First-principles data

1. amorphous gallium-zinc oxide (1:5 Ga:Zn), Zn atom (bonded to 4 O; 3.56 Å from the defect) at an O vacancy (charge +2; the missing O was bonded to 4 Zn; nearest metals Zn at 2.0 Å, Zn at 2.2 Å, Zn at 2.6 Å, Zn at 2.9 Å and Zn at 3.3 Å): r²SCAN (remark: such values missed their lab check; a learned potential made the glass) nuclear quadrupole coupling constant C_Q of ⁶⁷Zn 22.4 MHz, EFG tensor asymmetry 0.87
2. amorphous gallium-zinc oxide (1:1 Ga:Zn), Zn atom (bonded to 4 O at 1.91 to 2.01 Å), undefected host, quenched structure no. 6: r²SCAN (remark: such values missed their lab check; a learned potential made the glass) nuclear quadrupole coupling constant C_Q of ⁶⁷Zn 18.7 MHz, EFG tensor asymmetry 0.26
3. amorphous In-Ga-Zn-O (In:Ga:Zn = 5:1:3), Zn atom (bonded to 4 O; 3.80 Å from the defect) at interstitial H (charge +1; as a hydroxyl; nearest metals Zn at 2.4 Å, Ga at 2.4 Å, In at 2.4 Å, In at 2.5 Å and Zn at 2.6 Å): HSE06 on r²SCAN geometries (remark: such values missed their lab check; a learned potential made the glass) nuclear quadrupole coupling constant C_Q of ⁶⁷Zn -38.7 MHz
4. amorphous indium-zinc oxide (1:2 In:Zn), Zn atom (bonded to 4 O; 3.90 Å from the defect) at interstitial H (charge +1; as a hydroxyl; nearest metals Zn at 2.4 Å, Zn at 2.5 Å, Zn at 2.6 Å, In at 2.7 Å and Zn at 3.0 Å): r²SCAN (remark: such values missed their lab check; a learned potential made the glass) nuclear quadrupole coupling constant C_Q of ⁶⁷Zn 16.2 MHz, EFG tensor asymmetry 0.37
5. melt-quenched amorphous InGaZnO4 (quench rate 3 K/ps), Zn atom (bonded to 4 O; 3.59 Å from the defect) at an O vacancy holding one H (charge +1; as H on metal; the missing O was bonded to 1 In, 1 Ga and 1 Zn; nearest metals Zn at 1.8 Å, In at 2.0 Å, Ga at 2.5 Å, Ga at 3.3 Å and In at 3.7 Å): HSE06 on r²SCAN geometries (remark: such values missed their lab check; a learned potential made the glass) nuclear quadrupole coupling constant C_Q of ⁶⁷Zn 22.7 MHz
6. amorphous indium-zinc oxide (1:3 In:Zn), Zn atom (bonded to 4 O at 1.92 to 2.11 Å), undefected host, quenched structure no. 5: HSE06 on r²SCAN geometries (remark: such values missed their lab check; a learned potential made the glass) nuclear quadrupole coupling constant C_Q of ⁶⁷Zn 24.4 MHz
7. amorphous In-Ga-Zn oxide (In:Ga:Zn = 3:1:1), Zn atom (bonded to 5 O at 1.95 to 2.34 Å), defect-free, quenched sample 6: HSE06 on r²SCAN geometries (remark: such values missed their lab check; a learned potential made the glass) nuclear quadrupole coupling constant C_Q of ⁶⁷Zn 22.0 MHz
8. amorphous In-Ga-Zn-O (In:Ga:Zn = 5:1:6), Zn atom (bonded to 5 O at 1.94 to 2.33 Å), undefected host, quenched structure no. 5: HSE06 on r²SCAN geometries (remark: such values missed their lab check; a learned potential made the glass) nuclear quadrupole coupling constant C_Q of ⁶⁷Zn -23.7 MHz
9. amorphous indium-zinc oxide (1:5 In:Zn), Zn atom (bonded to 4 O at 2.00 to 2.15 Å), undefected host, quenched structure no. 6: HSE06 on r²SCAN geometries (remark: such values missed their lab check; a learned potential made the glass) nuclear quadrupole coupling constant C_Q of ⁶⁷Zn 15.3 MHz
10. amorphous gallium-zinc oxide (1:2 Ga:Zn), Zn atom (neighbours O at 1.89, 1.92, 1.98 and 2.06 Å; nearest metal Zn at 3.00 Å; 2.43 Å from the defect) at interstitial H (charge +1; as a hydroxyl; nearest metals Ga at 2.3 Å, Zn at 2.4 Å, Ga at 2.4 Å, Ga at 2.6 Å and Zn at 2.7 Å): HSE06 on r²SCAN geometries (remark: such values missed their lab check; a learned potential made the glass) nuclear quadrupole coupling constant C_Q of ⁶⁷Zn 22.0 MHz, EFG tensor asymmetry 0.82
11. amorphous In-Ga-Zn-O (In:Ga:Zn = 1:1:4), Zn atom (bonded to 4 O at 1.91 to 2.02 Å), undefected host, quenched structure no. 6: HSE06 on r²SCAN geometries (remark: such values missed their lab check; a learned potential made the glass; the sign means little, as η is near 1) nuclear quadrupole coupling constant C_Q of ⁶⁷Zn -20.4 MHz
12. amorphous In-Zn oxide (In:Zn = 1:1), Zn atom (bonded to 4 O; 3.39 Å from the defect) at an O vacancy holding one H (charge +1; as H on metal; the missing O was bonded to 1 In and 2 Zn; nearest metals Zn at 1.8 Å, In at 2.1 Å, Zn at 2.4 Å, Zn at 3.4 Å and Zn at 3.5 Å): LAK on r²SCAN geometries (remark: such values missed their lab check; a learned potential made the glass; the structure isn't a minimum in HSE06) nuclear quadrupole coupling constant C_Q of ⁶⁷Zn -28.7 MHz